Relaxed structures from a DFT study of the etch step *Ta + *OH + HBr(g) → *Ta-Br + H2O(g) (HBr turning OH into H2O) on amorphous Ta2O5 with 4.7 OH per nm²

They can include metastable forms, forms that only their symmetry keeps from distorting, and reference structures, such as a clean host or a free molecule. Many lattices were held, and may come from another functional. Learned potentials proposed many of the starting structures, and made any amorphous part.

A slab (1 Br, 13 H, 66 O and 24 Ta atoms), relaxed in r2SCAN+rVV10 with the first 49 atoms held:
104
Lattice="11.1278 0 0 -0.443 11.4116 0 0 0 27.5" pbc="T T F"
H 3.724 9.519 6
H 2.882 7.387 6.176
O 2.842 9.295 6.318
O 2.924 6.495 6.567
H 0.595 9.244 6.573
H 1.854 0.684 7.546
O 0.745 9.534 7.479
H 6.773 5.905 7.679
O 9.882 7.999 7.74
O 7.698 6.181 7.752
O 4.599 10.291 7.785
O 2.536 0.328 8.125
O 4.84 5.154 8.054
Ta 2.679 9.712 8.248
Ta 3.183 6.081 8.387
O 7.596 0.341 8.471
O 9.711 10.951 8.577
H 5.228 4.593 8.747
O 1.61 5.16 8.701
O 10.525 2.332 8.774
O 10.202 5.142 8.752
Ta 9.133 6.652 8.841
O 3.209 7.957 8.753
Ta 5.841 0.005 9.033
O 1.934 2.64 8.963
Ta 10.502 9.309 9.037
O 4.866 1.625 9.154
Ta 9.224 1.087 9.33
Ta 0.371 3.85 9.551
O 7.918 2.576 9.663
O 1.227 9.525 9.707
Ta 3.028 1.444 9.814
O 8.508 8.423 9.819
O 3.427 10.754 9.916
O -0.254 7.551 10.129
O 3.652 5.793 10.381
O 8.093 5.995 10.474
O 5.946 4.169 10.618
O 5.814 10.594 10.649
Ta 7.89 4.029 10.814
O 9.86 3.814 10.904
O 9.649 0.663 11.041
O 5.704 8.032 10.97
O 10.435 9.963 11.014
O 1.763 1.004 11.234
O 3.557 2.826 11.165
O 1.224 3.877 11.188
Ta 7.494 7.897 11.373
O 2.809 8.551 11.393
Ta 0.805 8.433 11.545
Ta 4.327 4.61 11.557
Ta 4.38 9.512 11.605
Ta -0.209 11.41 12.221
O 1.218 6.765 12.411
O 7.668 9.416 12.471
O 3.769 11.22 12.455
O -0.05 2.032 12.558
O 8.002 3.494 12.583
Ta 1.943 2.716 12.72
O 10.188 8.094 12.7
O 0.992 9.984 12.728
O 5.373 5.508 12.903
Ta 10.028 3.589 12.979
O 2.918 4.602 12.956
O 9.94 5.43 12.98
O 7.685 6.826 13.004
O 4.827 9.042 13.362
O 3.553 2.286 13.691
O 9.682 11.113 13.683
O 1.619 0.875 13.754
O 0.779 3.933 13.841
Ta 3.49 0.356 14.04
Ta 1.745 5.843 14.018
Ta 9.642 7.012 14.076
O 3.055 7.185 14.236
Ta 8.184 10.155 14.168
Ta 6.484 5.969 14.344
O 6.666 11.304 14.339
O 9.37 3.163 14.748
O 0.139 6.648 14.912
O 8.666 8.494 14.96
O 2.874 10.073 14.997
O 8.322 5.683 15.162
Ta 4.003 8.546 15.153
O 4.903 0.749 15.324
O 6.274 4.296 15.293
O 5.678 7.308 15.254
O 2.331 5.291 15.829
Ta 7.998 3.746 15.891
O 8.041 10.768 16.136
Ta 6.546 0.298 16.162
O 7.386 2.001 16.33
H 1.803 4.67 16.34
O 5.28 9.782 16.341
H 3.009 6.885 16.773
O 3.374 7.792 16.784
H 8.386 10.332 16.925
H 5.633 9.305 17.107
H 4.2 1.161 17.413
O 8.608 4.253 17.6
O 5.11 1.207 17.731
H 8.817 5.141 17.904
H 5.187 0.803 18.61
Br 6.809 11.013 18.731

A slab (1 Br, 13 H, 66 O and 24 Ta atoms), relaxed in r2SCAN+rVV10 with the first 49 atoms held:
104
Lattice="11.1278 0 0 -0.443 11.4116 0 0 0 27.5" pbc="T T F"
H 3.724 9.519 6
H 2.882 7.387 6.176
O 2.842 9.295 6.318
O 2.924 6.495 6.567
H 0.595 9.244 6.573
H 1.854 0.684 7.546
O 0.745 9.534 7.479
H 6.773 5.905 7.679
O 9.882 7.999 7.74
O 7.698 6.181 7.752
O 4.599 10.291 7.785
O 2.536 0.328 8.125
O 4.84 5.154 8.054
Ta 2.679 9.712 8.248
Ta 3.183 6.081 8.387
O 7.596 0.341 8.471
O 9.711 10.951 8.577
H 5.228 4.593 8.747
O 1.61 5.16 8.701
O 10.525 2.332 8.774
O 10.202 5.142 8.752
Ta 9.133 6.652 8.841
O 3.209 7.957 8.753
Ta 5.841 0.005 9.033
O 1.934 2.64 8.963
Ta 10.502 9.309 9.037
O 4.866 1.625 9.154
Ta 9.224 1.087 9.33
Ta 0.371 3.85 9.551
O 7.918 2.576 9.663
O 1.227 9.525 9.707
Ta 3.028 1.444 9.814
O 8.508 8.423 9.819
O 3.427 10.754 9.916
O -0.254 7.551 10.129
O 3.652 5.793 10.381
O 8.093 5.995 10.474
O 5.946 4.169 10.618
O 5.814 10.594 10.649
Ta 7.89 4.029 10.814
O 9.86 3.814 10.904
O 9.649 0.663 11.041
O 5.704 8.032 10.97
O 10.435 9.963 11.014
O 1.763 1.004 11.234
O 3.557 2.826 11.165
O 1.224 3.877 11.188
Ta 7.494 7.897 11.373
O 2.809 8.551 11.393
Ta 0.809 8.423 11.548
Ta 4.329 4.611 11.554
Ta 4.376 9.518 11.611
Ta -0.203 11.41 12.204
O 1.224 6.756 12.405
O 7.693 9.415 12.473
O 3.739 11.213 12.495
O -0.056 2.033 12.553
O 8 3.496 12.587
Ta 1.938 2.726 12.719
O 10.21 8.097 12.712
O 1.006 9.994 12.715
O 5.373 5.517 12.89
Ta 10.024 3.586 12.993
O 2.922 4.591 12.958
O 9.943 5.429 12.977
O 7.694 6.83 12.999
O 4.832 9.042 13.352
O 3.547 2.271 13.689
O 9.727 11.091 13.707
O 1.588 0.875 13.763
O 0.78 3.93 13.84
Ta 1.768 5.848 14.026
Ta 3.421 0.351 14.064
Ta 9.66 7.003 14.08
O 6.721 11.397 14.143
O 3.075 7.18 14.217
Ta 8.226 10.145 14.161
Ta 6.483 5.976 14.332
O 9.377 3.173 14.767
O 0.156 6.643 14.912
O 8.678 8.487 14.943
O 2.879 10.069 15.01
O 8.322 5.679 15.15
Ta 4.015 8.546 15.163
O 6.263 4.311 15.282
O 5.667 7.293 15.25
O 4.804 0.787 15.448
O 2.351 5.282 15.822
Ta 6.539 0.32 15.887
Ta 7.984 3.776 15.89
O 7.945 10.707 16.135
O 7.315 2.017 16.244
O 5.382 9.776 16.163
H 1.854 4.645 16.345
H 3.007 6.899 16.806
O 3.357 7.81 16.774
H 5.928 9.242 16.813
H 8.06 10.023 16.849
O 8.537 4.263 17.614
H 8.516 5.129 18.038
O 6.538 0.113 18.078
Br 7.289 8.732 18.439
H 6.518 10.638 18.376
H 5.676 0.141 18.515

A slab (1 Br, 13 H, 66 O and 24 Ta atoms), relaxed in r2SCAN+rVV10 with the first 49 atoms held:
104
Lattice="11.1278 0 0 -0.443 11.4116 0 0 0 27.5" pbc="T T F"
H 3.724 9.519 6
H 2.882 7.387 6.176
O 2.842 9.295 6.318
O 2.924 6.495 6.567
H 0.595 9.244 6.573
H 1.854 0.684 7.546
O 0.745 9.534 7.479
H 6.773 5.905 7.679
O 9.882 7.999 7.74
O 7.698 6.181 7.752
O 4.599 10.291 7.785
O 2.536 0.328 8.125
O 4.84 5.154 8.054
Ta 2.679 9.712 8.248
Ta 3.183 6.081 8.387
O 7.596 0.341 8.471
O 9.711 10.951 8.577
H 5.228 4.593 8.747
O 1.61 5.16 8.701
O 10.525 2.332 8.774
O 10.202 5.142 8.752
Ta 9.133 6.652 8.841
O 3.209 7.957 8.753
Ta 5.841 0.005 9.033
O 1.934 2.64 8.963
Ta 10.502 9.309 9.037
O 4.866 1.625 9.154
Ta 9.224 1.087 9.33
Ta 0.371 3.85 9.551
O 7.918 2.576 9.663
O 1.227 9.525 9.707
Ta 3.028 1.444 9.814
O 8.508 8.423 9.819
O 3.427 10.754 9.916
O -0.254 7.551 10.129
O 3.652 5.793 10.381
O 8.093 5.995 10.474
O 5.946 4.169 10.618
O 5.814 10.594 10.649
Ta 7.89 4.029 10.814
O 9.86 3.814 10.904
O 9.649 0.663 11.041
O 5.704 8.032 10.97
O 10.435 9.963 11.014
O 1.763 1.004 11.234
O 3.557 2.826 11.165
O 1.224 3.877 11.188
Ta 7.494 7.897 11.373
O 2.809 8.551 11.393
Ta 4.37 9.523 11.545
Ta 4.343 4.627 11.564
Ta 0.794 8.443 11.567
Ta 0.185 0.006 12.248
O 1.217 6.745 12.391
O 7.721 9.451 12.373
O -0.049 2.038 12.546
O 3.753 11.12 12.531
O 8.016 3.498 12.581
Ta 1.959 2.676 12.689
O 1.013 10.007 12.707
O 5.364 5.594 12.881
O 10.249 8.117 12.874
Ta 10.05 3.649 12.974
O 2.949 4.528 12.957
O 7.704 6.813 12.98
O 9.903 5.473 13.086
O 4.892 8.978 13.327
O 3.577 2.19 13.642
O 9.653 11.084 13.672
O 1.574 0.86 13.788
O 0.815 3.896 13.831
Ta 1.722 5.78 13.969
Ta 3.403 0.307 14.084
O 3.046 7.17 14.14
Ta 8.104 10.135 14.144
O 6.565 11.214 14.214
Ta 6.482 6.019 14.343
Ta 9.653 7.094 14.266
O 9.41 3.176 14.746
O 8.158 8.393 14.819
O 0.173 6.358 14.914
Ta 4.049 8.506 14.957
O 2.871 9.979 14.997
O 6.27 4.294 15.126
O 8.299 5.703 15.214
O 5.499 7.143 15.407
O 4.723 0.716 15.491
Ta 7.982 3.755 15.808
O 2.506 5.361 15.799
Ta 6.457 0.303 16.051
O 7.264 2.022 16.117
O 7.94 10.778 16.134
Br 10.655 8.8 16.239
O 5.35 9.627 16.169
H 1.99 4.762 16.35
H 2.779 6.756 16.507
H 6.059 9.042 16.471
O 2.956 7.744 16.719
H 2.068 8.151 16.767
H 8.485 10.364 16.818
O 8.441 4.145 17.598
O 6.326 0.183 17.958
H 8.36 3.554 18.352
H 5.582 10.851 18.484

A slab (1 Br, 13 H, 66 O and 24 Ta atoms), relaxed in r2SCAN+rVV10 with the first 49 atoms held:
104
Lattice="11.1278 0 0 -0.443 11.4116 0 0 0 27.5" pbc="T T F"
H 3.724 9.519 6
H 2.882 7.387 6.176
O 2.842 9.295 6.318
O 2.924 6.495 6.567
H 0.595 9.244 6.573
H 1.854 0.684 7.546
O 0.745 9.534 7.479
H 6.773 5.905 7.679
O 9.882 7.999 7.74
O 7.698 6.181 7.752
O 4.599 10.291 7.785
O 2.536 0.328 8.125
O 4.84 5.154 8.054
Ta 2.679 9.712 8.248
Ta 3.183 6.081 8.387
O 7.596 0.341 8.471
O 9.711 10.951 8.577
H 5.228 4.593 8.747
O 1.61 5.16 8.701
O 10.525 2.332 8.774
O 10.202 5.142 8.752
Ta 9.133 6.652 8.841
O 3.209 7.957 8.753
Ta 5.841 0.005 9.033
O 1.934 2.64 8.963
Ta 10.502 9.309 9.037
O 4.866 1.625 9.154
Ta 9.224 1.087 9.33
Ta 0.371 3.85 9.551
O 7.918 2.576 9.663
O 1.227 9.525 9.707
Ta 3.028 1.444 9.814
O 8.508 8.423 9.819
O 3.427 10.754 9.916
O -0.254 7.551 10.129
O 3.652 5.793 10.381
O 8.093 5.995 10.474
O 5.946 4.169 10.618
O 5.814 10.594 10.649
Ta 7.89 4.029 10.814
O 9.86 3.814 10.904
O 9.649 0.663 11.041
O 5.704 8.032 10.97
O 10.435 9.963 11.014
O 1.763 1.004 11.234
O 3.557 2.826 11.165
O 1.224 3.877 11.188
Ta 7.494 7.897 11.373
O 2.809 8.551 11.393
Ta 4.368 9.528 11.543
Ta 4.343 4.625 11.563
Ta 0.798 8.428 11.57
Ta -0.255 11.409 12.249
O 1.217 6.718 12.361
O 7.728 9.446 12.378
O -0.056 2.031 12.548
O 3.751 11.132 12.528
O 8.01 3.508 12.583
Ta 1.95 2.676 12.687
O 1.014 10 12.706
O 5.367 5.584 12.891
O 10.265 8.111 12.897
Ta 10.049 3.647 12.976
O 2.953 4.532 12.96
O 7.707 6.81 12.972
O 9.912 5.474 13.118
O 4.898 8.997 13.325
O 3.568 2.211 13.663
O 9.657 11.073 13.677
O 1.578 0.86 13.781
O 0.804 3.897 13.805
Ta 1.722 5.779 13.97
Ta 3.41 0.322 14.085
O 2.974 7.266 14.102
Ta 8.11 10.127 14.15
O 6.578 11.214 14.215
Ta 6.489 6.037 14.341
Ta 9.672 7.092 14.292
O 9.4 3.176 14.745
O 8.155 8.376 14.82
O 0.214 6.356 14.946
Ta 4.027 8.529 14.942
O 2.862 10.011 15.02
O 6.258 4.318 15.151
O 8.3 5.708 15.219
O 5.459 7.139 15.386
O 4.739 0.733 15.486
H 3.394 4.739 15.711
O 2.589 5.27 15.714
Ta 7.98 3.76 15.814
Ta 6.465 0.302 16.053
O 7.271 2.025 16.117
O 7.943 10.767 16.14
Br 10.645 8.783 16.247
O 5.342 9.636 16.17
H 2.828 6.724 16.507
H 6.042 9.046 16.482
O 2.967 7.704 16.72
H 2.064 8.077 16.779
H 8.482 10.355 16.829
O 8.429 4.157 17.6
O 6.329 0.19 17.959
H 8.461 3.55 18.345
H 5.561 10.869 18.486

A slab (1 Br, 13 H, 66 O and 24 Ta atoms), relaxed in r2SCAN+rVV10 with the first 49 atoms held:
104
Lattice="11.1278 0 0 -0.443 11.4116 0 0 0 27.5" pbc="T T F"
H 3.724 9.519 6
H 2.882 7.387 6.176
O 2.842 9.295 6.318
O 2.924 6.495 6.567
H 0.595 9.244 6.573
H 1.854 0.684 7.546
O 0.745 9.534 7.479
H 6.773 5.905 7.679
O 9.882 7.999 7.74
O 7.698 6.181 7.752
O 4.599 10.291 7.785
O 2.536 0.328 8.125
O 4.84 5.154 8.054
Ta 2.679 9.712 8.248
Ta 3.183 6.081 8.387
O 7.596 0.341 8.471
O 9.711 10.951 8.577
H 5.228 4.593 8.747
O 1.61 5.16 8.701
O 10.525 2.332 8.774
O 10.202 5.142 8.752
Ta 9.133 6.652 8.841
O 3.209 7.957 8.753
Ta 5.841 0.005 9.033
O 1.934 2.64 8.963
Ta 10.502 9.309 9.037
O 4.866 1.625 9.154
Ta 9.224 1.087 9.33
Ta 0.371 3.85 9.551
O 7.918 2.576 9.663
O 1.227 9.525 9.707
Ta 3.028 1.444 9.814
O 8.508 8.423 9.819
O 3.427 10.754 9.916
O -0.254 7.551 10.129
O 3.652 5.793 10.381
O 8.093 5.995 10.474
O 5.946 4.169 10.618
O 5.814 10.594 10.649
Ta 7.89 4.029 10.814
O 9.86 3.814 10.904
O 9.649 0.663 11.041
O 5.704 8.032 10.97
O 10.435 9.963 11.014
O 1.763 1.004 11.234
O 3.557 2.826 11.165
O 1.224 3.877 11.188
Ta 7.494 7.897 11.373
O 2.809 8.551 11.393
Ta 0.809 8.429 11.548
Ta 4.328 4.611 11.556
Ta 4.377 9.516 11.612
Ta -0.205 11.409 12.215
O 1.216 6.761 12.405
O 7.709 9.424 12.452
O 3.76 11.206 12.512
O -0.041 2.034 12.558
O 8.01 3.51 12.588
Ta 1.953 2.718 12.718
O 10.2 8.114 12.726
O 0.998 9.989 12.725
O 5.379 5.501 12.9
Ta 10.045 3.602 12.97
O 2.92 4.595 12.952
O 9.953 5.445 12.994
O 7.692 6.836 13.008
O 4.832 9.003 13.344
O 3.57 2.282 13.686
O 9.707 11.123 13.701
O 1.62 0.875 13.767
O 0.79 3.931 13.84
Ta 1.748 5.842 14.022
Ta 3.462 0.369 14.085
Ta 9.65 7.025 14.094
Ta 8.201 10.156 14.145
O 3.073 7.161 14.214
Ta 6.488 5.954 14.343
O 6.712 11.301 14.257
O 9.397 3.174 14.74
O 0.153 6.667 14.919
O 8.64 8.499 14.982
O 2.905 10.067 15.017
Ta 4.008 8.529 15.146
O 8.34 5.691 15.161
O 6.294 4.313 15.322
O 5.671 7.261 15.28
O 4.818 0.79 15.473
O 2.348 5.273 15.815
Ta 8.046 3.785 15.888
Ta 6.519 0.351 16.07
O 5.444 9.696 16.132
O 7.388 2.027 16.215
O 8.071 10.797 16.196
H 1.902 4.571 16.297
H 6.083 9.083 16.52
H 9.781 0.698 16.713
H 3.007 6.884 16.787
O 3.358 7.795 16.772
H 8.351 10.197 16.897
Br 10.803 1.456 17.408
O 8.576 4.229 17.639
O 6.365 0.16 17.972
H 9.097 3.627 18.185
H 5.472 10.87 18.447

A slab (1 Br, 13 H, 66 O and 24 Ta atoms), relaxed in r2SCAN+rVV10 with the first 49 atoms held:
104
Lattice="11.1278 0 0 -0.443 11.4116 0 0 0 27.5" pbc="T T F"
H 3.724 9.519 6
H 2.882 7.387 6.176
O 2.842 9.295 6.318
O 2.924 6.495 6.567
H 0.595 9.244 6.573
H 1.854 0.684 7.546
O 0.745 9.534 7.479
H 6.773 5.905 7.679
O 9.882 7.999 7.74
O 7.698 6.181 7.752
O 4.599 10.291 7.785
O 2.536 0.328 8.125
O 4.84 5.154 8.054
Ta 2.679 9.712 8.248
Ta 3.183 6.081 8.387
O 7.596 0.341 8.471
O 9.711 10.951 8.577
H 5.228 4.593 8.747
O 1.61 5.16 8.701
O 10.525 2.332 8.774
O 10.202 5.142 8.752
Ta 9.133 6.652 8.841
O 3.209 7.957 8.753
Ta 5.841 0.005 9.033
O 1.934 2.64 8.963
Ta 10.502 9.309 9.037
O 4.866 1.625 9.154
Ta 9.224 1.087 9.33
Ta 0.371 3.85 9.551
O 7.918 2.576 9.663
O 1.227 9.525 9.707
Ta 3.028 1.444 9.814
O 8.508 8.423 9.819
O 3.427 10.754 9.916
O -0.254 7.551 10.129
O 3.652 5.793 10.381
O 8.093 5.995 10.474
O 5.946 4.169 10.618
O 5.814 10.594 10.649
Ta 7.89 4.029 10.814
O 9.86 3.814 10.904
O 9.649 0.663 11.041
O 5.704 8.032 10.97
O 10.435 9.963 11.014
O 1.763 1.004 11.234
O 3.557 2.826 11.165
O 1.224 3.877 11.188
Ta 7.494 7.897 11.373
O 2.809 8.551 11.393
Ta 0.808 8.43 11.548
Ta 4.329 4.614 11.555
Ta 4.378 9.513 11.607
Ta -0.212 11.406 12.22
O 1.22 6.76 12.406
O 7.706 9.412 12.461
O 3.763 11.204 12.506
O -0.038 2.033 12.557
O 8.009 3.505 12.589
Ta 1.952 2.715 12.711
O 10.207 8.106 12.725
O 0.995 9.987 12.727
O 5.371 5.53 12.886
Ta 10.04 3.595 12.977
O 2.925 4.583 12.956
O 9.95 5.435 12.999
O 7.696 6.822 13
O 4.819 9.008 13.348
O 3.58 2.272 13.675
O 9.691 11.121 13.687
O 1.622 0.875 13.772
O 0.793 3.926 13.838
Ta 1.745 5.834 14.017
Ta 3.47 0.375 14.075
Ta 9.651 7.025 14.093
O 3.093 7.135 14.2
Ta 8.193 10.154 14.166
O 6.668 11.265 14.247
Ta 6.484 5.964 14.331
O 9.406 3.165 14.753
O 0.155 6.658 14.914
O 8.614 8.474 14.959
O 2.847 10.042 15.014
Ta 4.006 8.51 15.142
O 8.329 5.679 15.16
O 6.273 4.299 15.26
O 5.664 7.262 15.288
O 4.799 0.763 15.476
O 2.326 5.29 15.827
Ta 8.016 3.777 15.861
H 1.406 9.904 15.978
Ta 6.516 0.333 16.07
O 7.341 2.039 16.211
O 5.393 9.689 16.164
O 7.983 10.763 16.167
H 1.815 4.662 16.347
H 6.072 9.1 16.521
H 2.915 6.887 16.746
O 3.304 7.785 16.746
Br 0.264 9.919 16.891
H 8.486 10.404 16.905
O 8.541 4.214 17.619
O 6.361 0.178 17.977
H 8.46 3.658 18.399
H 5.49 10.876 18.455

A slab (1 Br, 11 H, 65 O and 24 Ta atoms), relaxed in r2SCAN+rVV10 with the first 49 atoms held:
101
Lattice="11.1278 0 0 -0.443 11.4116 0 0 0 27.5" pbc="T T F"
H 3.724 9.519 6
H 2.882 7.387 6.176
O 2.842 9.295 6.318
O 2.924 6.495 6.567
H 0.595 9.244 6.573
H 1.854 0.684 7.546
O 0.745 9.534 7.479
H 6.773 5.905 7.679
O 9.882 7.999 7.74
O 7.698 6.181 7.752
O 4.599 10.291 7.785
O 2.536 0.328 8.125
O 4.84 5.154 8.054
Ta 2.679 9.712 8.248
Ta 3.183 6.081 8.387
O 7.596 0.341 8.471
O 9.711 10.951 8.577
H 5.228 4.593 8.747
O 1.61 5.16 8.701
O 10.525 2.332 8.774
O 10.202 5.142 8.752
Ta 9.133 6.652 8.841
O 3.209 7.957 8.753
Ta 5.841 0.005 9.033
O 1.934 2.64 8.963
Ta 10.502 9.309 9.037
O 4.866 1.625 9.154
Ta 9.224 1.087 9.33
Ta 0.371 3.85 9.551
O 7.918 2.576 9.663
O 1.227 9.525 9.707
Ta 3.028 1.444 9.814
O 8.508 8.423 9.819
O 3.427 10.754 9.916
O -0.254 7.551 10.129
O 3.652 5.793 10.381
O 8.093 5.995 10.474
O 5.946 4.169 10.618
O 5.814 10.594 10.649
Ta 7.89 4.029 10.814
O 9.86 3.814 10.904
O 9.649 0.663 11.041
O 5.704 8.032 10.97
O 10.435 9.963 11.014
O 1.763 1.004 11.234
O 3.557 2.826 11.165
O 1.224 3.877 11.188
Ta 7.494 7.897 11.373
O 2.809 8.551 11.393
Ta 0.811 8.428 11.546
Ta 4.326 4.61 11.555
Ta 4.378 9.515 11.613
Ta -0.208 11.405 12.219
O 1.216 6.759 12.404
O 7.703 9.412 12.466
O 3.765 11.205 12.511
O -0.043 2.03 12.561
O 8.015 3.504 12.587
Ta 1.953 2.714 12.718
O 10.203 8.107 12.718
O 0.997 9.986 12.726
O 5.376 5.504 12.898
Ta 10.045 3.6 12.966
O 2.92 4.591 12.953
O 9.951 5.44 12.996
O 7.695 6.828 13.006
O 4.829 8.999 13.344
O 3.57 2.28 13.683
O 9.699 11.115 13.697
O 1.621 0.874 13.77
O 0.786 3.926 13.84
Ta 1.752 5.842 14.02
Ta 3.469 0.367 14.084
Ta 9.654 7.028 14.092
O 3.084 7.149 14.204
Ta 8.191 10.161 14.164
O 6.693 11.304 14.249
Ta 6.492 5.959 14.331
O 9.387 3.184 14.755
O 0.156 6.668 14.917
O 8.65 8.492 14.975
O 2.893 10.06 15.01
Ta 4.002 8.529 15.148
O 8.337 5.685 15.164
O 6.306 4.283 15.276
O 5.672 7.254 15.278
O 4.816 0.784 15.47
O 2.338 5.28 15.82
Ta 8.034 3.785 15.884
Ta 6.524 0.351 16.076
O 5.417 9.695 16.137
O 7.369 2.049 16.236
O 7.994 10.764 16.177
H 1.844 4.636 16.337
H 6.084 9.102 16.508
H 2.986 6.868 16.76
O 3.341 7.78 16.76
H 8.406 10.336 16.933
O 6.346 0.166 17.972
Br 8.759 4.35 18.143
H 5.469 10.874 18.46

A slab (1 Br, 11 H, 65 O and 24 Ta atoms), relaxed in r2SCAN+rVV10 with the first 49 atoms held:
101
Lattice="11.1278 0 0 -0.443 11.4116 0 0 0 27.5" pbc="T T F"
H 3.724 9.519 6
H 2.882 7.387 6.176
O 2.842 9.295 6.318
O 2.924 6.495 6.567
H 0.595 9.244 6.573
H 1.854 0.684 7.546
O 0.745 9.534 7.479
H 6.773 5.905 7.679
O 9.882 7.999 7.74
O 7.698 6.181 7.752
O 4.599 10.292 7.785
O 2.536 0.328 8.125
O 4.84 5.154 8.054
Ta 2.679 9.712 8.248
Ta 3.183 6.081 8.387
O 7.596 0.341 8.471
O 9.711 10.951 8.577
H 5.228 4.592 8.747
O 1.61 5.16 8.701
O 10.525 2.332 8.774
O 10.202 5.142 8.752
Ta 9.133 6.652 8.841
O 3.209 7.957 8.753
Ta 5.841 0.005 9.033
O 1.934 2.64 8.963
Ta 10.502 9.309 9.037
O 4.866 1.625 9.154
Ta 9.224 1.087 9.33
Ta 0.372 3.85 9.551
O 7.918 2.576 9.663
O 1.227 9.526 9.707
Ta 3.028 1.444 9.814
O 8.508 8.423 9.819
O 3.427 10.754 9.916
O -0.254 7.551 10.128
O 3.652 5.792 10.381
O 8.093 5.994 10.474
O 5.946 4.169 10.618
O 5.814 10.594 10.649
Ta 7.89 4.029 10.814
O 9.86 3.814 10.904
O 9.649 0.663 11.041
O 5.704 8.032 10.97
O 10.435 9.963 11.014
O 1.763 1.004 11.234
O 3.557 2.826 11.165
O 1.224 3.877 11.188
Ta 7.494 7.897 11.373
O 2.809 8.551 11.393
Ta 0.813 8.45 11.54
Ta 4.329 4.612 11.558
Ta 4.38 9.516 11.618
Ta 0.235 0.007 12.216
O 1.253 6.748 12.414
O 7.717 9.414 12.461
O 3.777 11.207 12.515
O -0.046 2.031 12.559
O 8.005 3.506 12.587
Ta 1.953 2.719 12.716
O 10.248 8.095 12.732
O 1.007 9.996 12.711
O 5.375 5.519 12.893
Ta 10.036 3.598 12.976
O 2.919 4.605 12.956
O 9.945 5.443 12.987
O 7.698 6.838 13.009
O 4.811 8.983 13.347
O 3.581 2.296 13.666
O 9.718 11.113 13.698
O 1.632 0.883 13.762
O 0.777 3.939 13.808
Ta 1.716 5.84 13.996
Ta 3.486 0.392 14.085
Ta 9.648 7.022 14.095
Ta 8.201 10.172 14.159
O 6.723 11.336 14.233
Ta 6.481 5.963 14.343
O 3.015 7.151 14.347
O 9.401 3.187 14.757
O 0.156 6.635 14.926
O 8.661 8.499 14.967
O 2.9 10.086 15.009
O 8.337 5.707 15.161
Ta 4.002 8.554 15.174
O 6.3 4.313 15.302
O 5.65 7.258 15.283
O 4.842 0.806 15.457
Ta 8.047 3.806 15.899
Ta 6.548 0.371 16.065
O 5.463 9.724 16.09
O 8.021 10.779 16.166
O 7.396 2.057 16.25
Br 2.486 4.834 16.305
H 6.089 9.129 16.521
O 3.436 7.951 16.881
H 8.417 10.328 16.917
H 3.124 7.041 17.043
O 8.566 4.296 17.637
O 6.365 0.16 17.962
H 9.018 3.809 18.331
H 5.451 10.873 18.422

A slab (1 Br, 11 H, 65 O and 24 Ta atoms), relaxed in r2SCAN+rVV10 with the first 49 atoms held:
101
Lattice="11.1278 0 0 -0.443 11.4116 0 0 0 27.5" pbc="T T F"
H 3.724 9.519 6
H 2.882 7.387 6.176
O 2.842 9.295 6.318
O 2.924 6.495 6.567
H 0.595 9.244 6.573
H 1.854 0.684 7.546
O 0.745 9.534 7.479
H 6.773 5.905 7.679
O 9.882 7.999 7.74
O 7.698 6.181 7.752
O 4.599 10.291 7.785
O 2.536 0.328 8.125
O 4.84 5.154 8.054
Ta 2.679 9.712 8.248
Ta 3.183 6.081 8.387
O 7.596 0.341 8.471
O 9.711 10.951 8.577
H 5.228 4.593 8.747
O 1.61 5.16 8.701
O 10.525 2.332 8.774
O 10.202 5.142 8.752
Ta 9.133 6.652 8.841
O 3.209 7.957 8.753
Ta 5.841 0.005 9.033
O 1.934 2.64 8.963
Ta 10.502 9.309 9.037
O 4.866 1.625 9.154
Ta 9.224 1.087 9.33
Ta 0.371 3.85 9.551
O 7.918 2.576 9.663
O 1.227 9.525 9.707
Ta 3.028 1.444 9.814
O 8.508 8.423 9.819
O 3.427 10.754 9.916
O -0.254 7.551 10.129
O 3.652 5.793 10.381
O 8.093 5.995 10.474
O 5.946 4.169 10.618
O 5.814 10.594 10.649
Ta 7.89 4.029 10.814
O 9.86 3.814 10.904
O 9.649 0.663 11.041
O 5.704 8.032 10.97
O 10.435 9.963 11.014
O 1.763 1.004 11.234
O 3.557 2.826 11.165
O 1.224 3.877 11.188
Ta 7.494 7.897 11.373
O 2.809 8.551 11.393
Ta 0.814 8.449 11.54
Ta 4.33 4.613 11.557
Ta 4.381 9.516 11.619
Ta 0.235 0.007 12.216
O 1.251 6.747 12.413
O 7.717 9.414 12.461
O 3.775 11.206 12.514
O -0.047 2.031 12.558
O 8.004 3.505 12.586
Ta 1.953 2.719 12.714
O 10.248 8.096 12.735
O 1.007 9.996 12.711
O 5.372 5.534 12.885
Ta 10.035 3.596 12.98
O 2.921 4.604 12.955
O 9.939 5.442 12.991
O 7.699 6.839 13.011
O 4.813 8.984 13.348
O 3.581 2.293 13.665
O 9.717 11.112 13.698
O 1.63 0.883 13.762
O 0.778 3.94 13.805
Ta 1.716 5.839 13.995
Ta 3.482 0.39 14.084
Ta 9.648 7.022 14.097
Ta 8.2 10.172 14.159
O 6.723 11.34 14.232
Ta 6.478 5.966 14.338
O 3.014 7.154 14.34
O 9.406 3.186 14.758
O 0.156 6.635 14.925
O 8.658 8.499 14.967
O 2.897 10.085 15.01
O 8.331 5.705 15.168
Ta 3.998 8.553 15.174
O 6.292 4.301 15.27
O 5.646 7.255 15.286
O 4.838 0.803 15.458
Ta 8.033 3.803 15.887
Ta 6.544 0.368 16.064
O 5.46 9.725 16.093
O 8.018 10.781 16.166
O 7.384 2.061 16.259
Br 2.489 4.836 16.298
H 6.086 9.129 16.524
O 3.432 7.948 16.879
H 8.413 10.329 16.917
H 3.122 7.036 17.04
O 8.543 4.285 17.635
O 6.367 0.16 17.963
H 8.542 3.75 18.433
H 5.441 10.874 18.413
